Relaxed structures from a DFT study of interstitial Co at the perfect screw dislocation in Ge (Fd-3m)

They can include metastable forms and reference structures, such as a clean host or a free molecule. Learned potentials proposed many of the starting structures, and made any amorphous part.

The defect in the dipole's cell (CoGe576, charge +1, net moment 2 μB), relaxed in r2SCAN:
577
Lattice="21.2816 -19.7002 2.0054 20.7081 19.7002 -2.014 0 0 16.0607" pbc="T T T"
Ge 30.173 10.252 -1.003
Ge 27.839 9.481 -0.773
Ge 13.871 6.9 -0.658
Ge 13.88 9.359 -0.72
Ge 25.523 6.197 -0.564
Ge 16.196 10.205 -0.58
Ge 23.178 10.286 -0.566
Ge 25.489 13.59 -0.606
Ge 18.557 6.138 -0.488
Ge 20.871 6.983 -0.478
Ge 20.861 9.443 -0.521
Ge 16.196 12.665 -0.543
Ge 23.169 12.748 -0.512
Ge 18.509 13.509 -0.468
Ge 18.588 3.681 -0.344
Ge 18.483 15.967 -0.331
Ge 20.788 16.823 -0.31
Ge 20.721 19.279 -0.053
Ge 14.191 -0.475 0.047
Ge 16.448 0.38 -0.035
Ge 40.816 0.406 0.006
Ge 5.84 0.471 0.085
Ge 30.076 0.559 0.304
Ge 25.728 -3.674 0.398
Ge 14.114 -2.938 0.371
Ge 5.716 2.92 0.373
Ge 36.073 3.62 0.402
Ge 28.039 -2.819 0.535
Ge 33.755 2.753 0.527
Ge 8.049 3.668 0.628
Ge 11.826 -6.296 0.746
Co 30.204 -4.515 0.653
Ge 11.836 -3.876 0.667
Ge 8.047 6.148 0.732
Ge 30.477 -7.006 0.899
Ge 31.351 6.971 0.879
Ge 10.368 9.419 1.015
Ge 31.359 9.432 0.952
Ge 9.473 -6.987 1.084
Ge 10.362 6.948 1.088
Ge 32.807 -6.168 1.248
Ge 28.998 6.279 1.214
Ge 12.706 10.188 1.241
Ge 28.988 3.859 1.294
Ge 26.678 10.29 1.286
Ge 26.675 12.758 1.348
Ge 32.81 -3.679 1.389
Ge 7.065 -2.775 1.439
Ge 12.755 2.797 1.404
Ge 15.055 6.106 1.399
Ge 17.368 9.401 1.445
Ge 24.352 9.472 1.423
Ge 15.073 3.644 1.549
Ge 22.044 6.169 1.537
Ge 17.374 6.942 1.493
Ge 24.359 7.012 1.456
Ge 19.684 10.244 1.486
Ge 19.673 12.702 1.534
Ge 15.03 13.485 1.456
Ge 21.986 13.547 1.521
Ge 4.751 -3.641 1.564
Ge 35.151 -2.925 1.601
Ge 26.709 2.918 1.578
Ge 10.755 -0.568 1.672
Ge 19.762 2.858 1.699
Ge 22.067 3.709 1.674
Ge 21.953 16.004 1.667
Ge 34.991 -0.48 1.888
Ge 26.628 0.451 1.894
Ge 17.54 -0.453 2.034
Ge 24.37 -0.399 1.986
Ge 2.294 0.439 1.989
Ge 12.971 0.369 1.962
Ge 19.841 0.404 1.979
Ge 37.311 0.379 1.991
Ge 6.975 -0.341 2.116
Ge 20.041 -16.839 2.276
Ge 22.347 -15.985 2.297
Ge 22.224 -3.702 2.298
Ge 17.593 -2.91 2.275
Ge 24.527 -2.845 2.336
Ge 22.32 -13.526 2.433
Ge 19.947 -7.004 2.438
Ge 22.26 -6.158 2.449
Ge 15.286 -3.755 2.381
Ge 37.26 2.827 2.358
Ge 4.546 3.739 2.387
Ge 17.655 -12.768 2.477
Ge 24.636 -12.688 2.51
Ge 17.644 -10.306 2.528
Ge 24.63 -10.227 2.543
Ge 19.962 -9.464 2.483
Ge 15.299 -6.212 2.522
Ge 15.333 -13.61 2.57
Ge 26.941 -6.926 2.612
Ge 10.625 -2.893 2.613
Ge 12.985 -9.497 2.736
Ge 26.949 -9.384 2.687
Ge 12.987 -7.046 2.741
Ge 32.548 3.641 2.664
Ge 29.359 -3.66 2.768
Ge 9.202 3.006 2.763
Ge 32.546 6.111 2.805
Ge 29.291 -6.161 2.855
Ge 30.104 0.599 2.941
Ge 9.104 0.596 3.047
Ge 30.175 10.266 3.018
Ge 8.299 -6.13 3.163
Ge 30.197 3.01 3.218
Ge 11.553 6.114 3.17
Ge 34.002 -7.059 3.264
Ge 8.315 -3.655 3.283
Ge 11.554 3.642 3.313
Ge 27.846 7.02 3.287
Ge 13.872 9.395 3.305
Ge 27.845 9.48 3.273
Ge 31.667 -2.87 3.429
Ge 13.876 6.929 3.365
Ge 16.197 10.213 3.437
Ge 23.174 10.279 3.446
Ge 25.485 13.578 3.397
Ge 18.549 6.13 3.525
Ge 25.525 6.199 3.458
Ge 20.865 6.976 3.532
Ge 20.857 9.436 3.491
Ge 16.191 12.671 3.477
Ge 23.167 12.738 3.499
Ge 36.301 -3.758 3.611
Ge 3.547 -2.837 3.633
Ge 16.265 2.818 3.616
Ge 25.543 3.74 3.583
Ge 18.504 13.517 3.551
Ge 38.605 -2.908 3.704
Ge 23.237 2.894 3.704
Ge 18.576 3.671 3.667
Ge 18.48 15.977 3.694
Ge 20.783 16.828 3.713
Ge 27.966 -0.329 3.848
Ge 38.541 -0.451 3.942
Ge 3.38 -0.393 3.986
Ge 21.003 -0.421 4.017
Ge 16.308 0.371 3.986
Ge 23.286 0.44 3.984
Ge 33.977 0.38 4.026
Ge 40.842 0.404 3.993
Ge 20.697 19.281 3.992
Ge 13.989 -0.49 4.097
Ge 5.638 0.458 4.067
Ge 23.523 -16.808 4.277
Ge 18.865 -16.026 4.319
Ge 18.76 -3.732 4.3
Ge 21.064 -2.876 4.275
Ge 31.758 -0.541 4.337
Ge 18.786 -6.19 4.439
Ge 25.727 -3.65 4.405
Ge 14.111 -2.938 4.385
Ge 5.713 2.921 4.391
Ge 36.073 3.65 4.432
Ge 18.833 -13.566 4.462
Ge 25.808 -13.504 4.52
Ge 21.15 -12.721 4.451
Ge 21.138 -10.261 4.493
Ge 23.457 -9.42 4.535
Ge 16.472 -7.03 4.517
Ge 23.447 -6.958 4.48
Ge 28.033 -2.757 4.545
Ge 14.166 -12.787 4.626
Ge 16.478 -9.49 4.552
Ge 25.769 -6.115 4.579
Ge 11.778 -3.688 4.643
Ge 33.754 2.808 4.577
Ge 28.13 -12.69 4.695
Ge 14.163 -10.332 4.693
Ge 28.131 -10.232 4.71
Ge 11.78 -6.167 4.748
Ge 7.992 3.857 4.685
Ge 8.003 6.277 4.763
Ge 30.5 -6.999 4.923
Ge 31.358 6.952 4.883
Ge 30.463 -9.458 4.97
Ge 10.372 9.421 5.031
Ge 31.356 9.419 4.961
Ge 9.466 -6.967 5.11
Ge 10.359 6.961 5.101
Ge 29.043 6.154 5.244
Ge 32.846 -6.295 5.253
Ge 12.7 10.205 5.289
Ge 26.66 10.315 5.299
Ge 32.87 -3.877 5.352
Ge 7.075 -2.817 5.42
Ge 29.045 3.675 5.35
Ge 15.054 6.089 5.413
Ge 24.346 9.472 5.438
Ge 26.659 12.771 5.368
Ge 12.765 2.76 5.45
Ge 22.035 6.172 5.55
Ge 17.373 6.935 5.509
Ge 24.349 7.013 5.469
Ge 17.368 9.397 5.46
Ge 19.686 10.241 5.5
Ge 19.678 12.702 5.546
Ge 15.027 13.485 5.482
Ge 21.994 13.55 5.534
Ge 4.757 -3.662 5.565
Ge 35.138 -2.932 5.623
Ge 26.713 2.924 5.599
Ge 15.082 3.622 5.569
Ge 9.072 0.549 5.688
Ge 19.753 2.859 5.709
Ge 22.059 3.714 5.684
Ge 21.964 16.01 5.679
Ge 35.195 -0.469 5.938
Ge 26.831 0.475 5.885
Ge 17.534 -0.456 5.998
Ge 6.857 -0.389 5.98
Ge 24.512 -0.388 5.996
Ge 19.816 0.404 5.964
Ge 37.453 0.381 6.014
Ge 12.854 0.325 6.126
Ge 2.29 0.437 6.058
Ge 20.049 -16.842 6.286
Ge 22.355 -15.994 6.308
Ge 22.244 -3.69 6.316
Ge 17.582 -2.91 6.28
Ge 22.327 -13.534 6.446
Ge 15.279 -3.761 6.399
Ge 24.557 -2.834 6.363
Ge 37.282 2.824 6.364
Ge 4.542 3.739 6.4
Ge 17.66 -12.754 6.496
Ge 24.642 -12.693 6.524
Ge 17.65 -10.294 6.545
Ge 19.968 -9.453 6.501
Ge 19.957 -6.995 6.456
Ge 15.298 -6.218 6.528
Ge 22.274 -6.149 6.464
Ge 15.341 -13.591 6.598
Ge 24.631 -10.234 6.557
Ge 26.951 -6.955 6.625
Ge 9.203 2.873 6.63
Ge 12.978 -9.496 6.719
Ge 26.958 -9.42 6.692
Ge 12.977 -7.036 6.704
Ge 29.283 -3.664 6.667
Ge 32.512 3.643 6.713
Ge 29.274 -6.134 6.827
Ge 10.627 -3.021 6.776
Ge 32.526 6.117 6.831
Ge 31.73 -0.608 6.967
Ge 30.173 10.253 7.027
Ge 10.726 -0.612 7.061
Ge 8.279 -6.126 7.189
Ge 31.629 -3.019 7.248
Ge 11.532 6.106 7.179
Ge 33.991 -7.039 7.322
Ge 8.276 -3.657 7.332
Ge 11.513 3.632 7.298
Ge 27.836 7.032 7.251
Ge 13.878 9.357 7.312
Ge 27.839 9.482 7.257
Ge 30.202 2.882 7.379
Ge 13.871 6.9 7.374
Ge 25.49 13.59 7.425
Ge 18.557 6.138 7.542
Ge 25.523 6.2 7.464
Ge 20.861 9.442 7.509
Ge 16.194 10.204 7.452
Ge 23.179 10.285 7.464
Ge 16.195 12.665 7.491
Ge 23.17 12.747 7.518
Ge 36.296 -3.759 7.622
Ge 3.569 -2.841 7.64
Ge 16.283 2.826 7.643
Ge 25.532 3.745 7.599
Ge 20.871 6.983 7.552
Ge 18.508 13.508 7.565
Ge 38.596 -2.907 7.732
Ge 23.227 2.895 7.708
Ge 18.588 3.681 7.686
Ge 18.482 15.966 7.706
Ge 20.787 16.823 7.724
Ge 33.859 0.33 7.889
Ge 23.276 0.438 7.946
Ge 38.536 -0.455 8.011
Ge 3.521 -0.393 8.009
Ge 20.976 -0.42 8.003
Ge 27.856 -0.381 8.017
Ge 16.448 0.38 7.995
Ge 40.817 0.406 8.038
Ge 20.72 19.278 7.979
Ge 14.19 -0.475 8.077
Ge 5.839 0.471 8.115
Ge 23.516 -16.806 8.303
Ge 18.878 -16.019 8.33
Ge 18.751 -3.726 8.309
Ge 21.056 -2.874 8.28
Ge 30.07 0.559 8.321
Ge 25.749 -3.665 8.429
Ge 14.114 -2.938 8.401
Ge 5.715 2.919 8.404
Ge 36.078 3.628 8.432
Ge 18.842 -13.562 8.474
Ge 25.81 -13.503 8.544
Ge 21.155 -12.72 8.462
Ge 21.142 -10.262 8.506
Ge 23.459 -9.421 8.547
Ge 16.463 -7.03 8.533
Ge 23.449 -6.963 8.495
Ge 18.778 -6.186 8.45
Ge 14.15 -12.773 8.646
Ge 16.472 -9.489 8.568
Ge 25.769 -6.126 8.587
Ge 28.066 -2.812 8.564
Ge 33.763 2.764 8.558
Ge 14.145 -10.305 8.706
Ge 11.835 -3.876 8.697
Ge 8.048 3.668 8.659
Ge 28.123 -12.668 8.761
Ge 28.127 -10.215 8.753
Ge 11.826 -6.295 8.777
Ge 8.047 6.147 8.761
Ge 30.467 -6.976 8.906
Ge 31.352 6.974 8.909
Ge 30.463 -9.443 8.98
Ge 10.362 9.418 9.039
Ge 31.359 9.434 8.982
Ge 9.473 -6.987 9.114
Ge 10.361 6.95 9.121
Ge 28.998 6.283 9.245
Ge 32.779 -6.17 9.269
Ge 28.989 3.864 9.324
Ge 12.699 10.188 9.27
Ge 26.679 10.29 9.317
Ge 32.785 -3.691 9.376
Ge 12.756 2.796 9.434
Ge 15.055 6.106 9.43
Ge 26.676 12.758 9.379
Ge 7.065 -2.775 9.47
Ge 17.375 6.941 9.524
Ge 24.359 7.012 9.486
Ge 17.368 9.4 9.475
Ge 24.352 9.472 9.454
Ge 19.684 10.243 9.517
Ge 15.017 13.483 9.485
Ge 4.752 -3.642 9.595
Ge 35.115 -2.935 9.628
Ge 26.705 2.936 9.607
Ge 15.073 3.644 9.581
Ge 22.044 6.169 9.567
Ge 19.673 12.701 9.565
Ge 21.986 13.546 9.552
Ge 10.755 -0.568 9.702
Ge 19.762 2.858 9.729
Ge 22.067 3.709 9.704
Ge 21.954 16.003 9.698
Ge 34.989 -0.487 9.918
Ge 26.619 0.477 9.913
Ge 24.368 -0.393 10.015
Ge 2.294 0.439 10.02
Ge 12.972 0.368 9.992
Ge 19.841 0.404 10.008
Ge 37.307 0.377 10.022
Ge 17.54 -0.453 10.064
Ge 6.974 -0.341 10.146
Ge 20.042 -16.839 10.307
Ge 22.348 -15.984 10.328
Ge 22.224 -3.7 10.323
Ge 17.593 -2.91 10.304
Ge 15.286 -3.755 10.411
Ge 24.526 -2.84 10.356
Ge 37.259 2.826 10.389
Ge 4.545 3.738 10.418
Ge 22.32 -13.526 10.463
Ge 17.658 -12.764 10.507
Ge 24.635 -12.687 10.539
Ge 19.963 -9.461 10.512
Ge 19.949 -7.002 10.465
Ge 22.262 -6.157 10.472
Ge 15.337 -13.605 10.6
Ge 17.646 -10.303 10.557
Ge 24.631 -10.227 10.572
Ge 26.952 -6.927 10.645
Ge 15.3 -6.212 10.552
Ge 10.625 -2.893 10.643
Ge 26.948 -9.384 10.712
Ge 29.325 -3.66 10.688
Ge 32.55 3.646 10.693
Ge 12.985 -9.496 10.766
Ge 12.988 -7.045 10.771
Ge 29.29 -6.132 10.846
Ge 9.202 3.006 10.793
Ge 32.546 6.114 10.835
Ge 30.101 0.602 10.959
Ge 30.176 10.266 11.048
Ge 9.104 0.596 11.077
Ge 8.3 -6.13 11.194
Ge 30.199 3.01 11.245
Ge 11.553 6.11 11.198
Ge 33.987 -7.059 11.269
Ge 8.316 -3.656 11.313
Ge 11.555 3.639 11.344
Ge 27.846 7.021 11.318
Ge 13.87 9.397 11.331
Ge 27.846 9.481 11.304
Ge 31.623 -2.89 11.397
Ge 13.876 6.93 11.396
Ge 25.486 13.577 11.427
Ge 25.524 6.203 11.491
Ge 20.858 9.435 11.521
Ge 16.195 10.212 11.466
Ge 23.175 10.278 11.477
Ge 16.186 12.671 11.502
Ge 23.168 12.737 11.529
Ge 36.281 -3.759 11.633
Ge 16.265 2.817 11.647
Ge 25.541 3.745 11.617
Ge 18.55 6.13 11.555
Ge 20.865 6.976 11.563
Ge 18.5 13.516 11.58
Ge 38.59 -2.911 11.734
Ge 3.548 -2.837 11.664
Ge 23.237 2.896 11.734
Ge 18.577 3.67 11.697
Ge 18.476 15.976 11.72
Ge 20.781 16.827 11.741
Ge 27.953 -0.3 11.862
Ge 38.537 -0.454 11.973
Ge 3.381 -0.394 12.017
Ge 21.003 -0.42 12.047
Ge 16.309 0.371 12.017
Ge 23.285 0.442 12.014
Ge 40.838 0.402 12.024
Ge 20.697 19.281 12.022
Ge 13.99 -0.491 12.127
Ge 33.964 0.373 12.05
Ge 5.638 0.458 12.097
Ge 23.522 -16.809 12.307
Ge 18.759 -3.732 12.329
Ge 21.064 -2.875 12.302
Ge 31.747 -0.571 12.341
Ge 18.864 -16.027 12.35
Ge 25.708 -3.649 12.434
Ge 14.112 -2.939 12.416
Ge 5.713 2.921 12.421
Ge 18.832 -13.567 12.492
Ge 25.807 -13.505 12.55
Ge 21.149 -12.722 12.481
Ge 21.136 -10.262 12.522
Ge 16.473 -7.03 12.547
Ge 23.439 -6.958 12.506
Ge 18.787 -6.19 12.467
Ge 28.002 -2.736 12.45
Ge 36.069 3.645 12.461
Ge 16.479 -9.489 12.582
Ge 23.454 -9.421 12.562
Ge 25.758 -6.115 12.597
Ge 33.749 2.802 12.604
Ge 14.167 -12.786 12.656
Ge 28.128 -12.691 12.724
Ge 14.164 -10.33 12.723
Ge 28.126 -10.234 12.735
Ge 11.779 -3.688 12.673
Ge 7.993 3.857 12.715
Ge 11.781 -6.167 12.778
Ge 8.002 6.277 12.791
Ge 30.478 -6.987 12.924
Ge 31.358 6.952 12.913
Ge 30.454 -9.45 12.992
Ge 10.377 9.419 13.039
Ge 31.356 9.419 12.992
Ge 9.467 -6.967 13.141
Ge 10.359 6.958 13.129
Ge 32.829 -6.304 13.265
Ge 32.831 -3.888 13.338
Ge 29.043 6.152 13.275
Ge 12.701 10.207 13.317
Ge 26.661 10.315 13.331
Ge 29.046 3.673 13.378
Ge 15.054 6.089 13.442
Ge 26.659 12.771 13.398
Ge 7.076 -2.817 13.451
Ge 12.766 2.759 13.481
Ge 17.373 6.935 13.539
Ge 24.349 7.013 13.502
Ge 17.368 9.397 13.488
Ge 24.346 9.473 13.47
Ge 19.686 10.241 13.53
Ge 15.023 13.484 13.509
Ge 4.758 -3.662 13.596
Ge 35.107 -2.935 13.641
Ge 26.713 2.925 13.631
Ge 15.082 3.622 13.599
Ge 22.035 6.172 13.581
Ge 19.678 12.702 13.574
Ge 21.994 13.55 13.563
Ge 9.073 0.549 13.718
Ge 19.754 2.859 13.741
Ge 22.059 3.714 13.716
Ge 21.964 16.01 13.707
Ge 26.83 0.475 13.914
Ge 17.534 -0.457 14.029
Ge 35.183 -0.473 13.963
Ge 6.857 -0.389 14.01
Ge 24.511 -0.385 14.027
Ge 19.817 0.404 13.996
Ge 37.444 0.376 14.043
Ge 2.29 0.436 14.088
Ge 12.854 0.324 14.156
Ge 20.047 -16.845 14.316
Ge 22.353 -15.996 14.338
Ge 22.237 -3.691 14.346
Ge 17.584 -2.911 14.31
Ge 15.28 -3.761 14.429
Ge 24.547 -2.831 14.393
Ge 37.278 2.82 14.394
Ge 4.542 3.738 14.43
Ge 22.324 -13.537 14.476
Ge 17.658 -12.756 14.526
Ge 19.966 -9.455 14.531
Ge 19.954 -6.996 14.486
Ge 22.27 -6.15 14.493
Ge 15.339 -13.594 14.628
Ge 24.639 -12.697 14.554
Ge 17.648 -10.296 14.575
Ge 24.622 -10.239 14.585
Ge 15.299 -6.219 14.559
Ge 29.169 -3.643 14.592
Ge 12.979 -9.497 14.75
Ge 26.947 -9.427 14.715
Ge 12.977 -7.037 14.735
Ge 26.91 -6.962 14.654
Ge 9.203 2.872 14.66
Ge 32.512 3.64 14.741
Ge 29.221 -6.125 14.813
Ge 10.627 -3.021 14.807
Ge 32.525 6.115 14.861
Ge 31.703 -0.623 14.989
Ge 10.726 -0.612 15.091
Ge 8.279 -6.126 15.219
Ge 11.534 6.105 15.207
Ge 33.984 -7.035 15.334
Ge 31.624 -3.042 15.269
Ge 11.514 3.632 15.328
Ge 27.836 7.03 15.281
Ge 8.277 -3.657 15.362
Ge 30.202 2.881 15.409
Ge 36.287 -3.759 15.636
Ge 25.535 3.74 15.634
Ge 3.569 -2.841 15.669
Ge 16.283 2.826 15.673
Ge 23.228 2.894 15.74
Ge 38.59 -2.908 15.756
Ge 33.845 0.313 15.916
Ge 38.534 -0.455 16.039
Ge 3.522 -0.392 16.039
Ge 20.978 -0.421 16.035
Ge 27.869 -0.382 16.045
Ge 23.278 0.437 15.98
Ge 23.516 -16.806 16.333
Ge 18.75 -3.727 16.341
Ge 21.055 -2.875 16.314
Ge 18.874 -16.022 16.36
Ge 18.839 -13.565 16.504
Ge 21.153 -12.723 16.492
Ge 21.138 -10.265 16.537
Ge 23.436 -6.967 16.529
Ge 18.777 -6.187 16.482
Ge 25.808 -13.503 16.574
Ge 16.472 -9.49 16.599
Ge 23.455 -9.425 16.579
Ge 16.463 -7.031 16.564
Ge 25.753 -6.13 16.622
Ge 14.149 -12.775 16.676
Ge 14.145 -10.306 16.737
Ge 28.124 -12.671 16.79
Ge 28.109 -10.216 16.78
Ge 30.46 -9.483 16.995
